| formula | symmetry | method | result | experiment |
|---|---|---|---|---|
| chalcopyrite CuTlSe2 | - | r2SCAN | mass per unit volume 6.880 g/cc; average distance from each atom to its closest neighbor 2.487 angstrom; unit-cell edge length a 5.892 angstrom; lattice parameter c 11.85 angstrom; mean bond length at the Tl site for 4-fold coordination 2.721 angstrom | density 7.11 g/cm³ (chalcopyrite, low-temperature form), a = 5.844, c = 11.65 Å (chalcopyrite, L.T., 298 K) |
| hexagonal Rh2Cu3Al3 | #189 | LDA | density of electronic states g(E) within roughly 0.2 eV on either side of the Fermi level 0.294 states/eV per atom | - |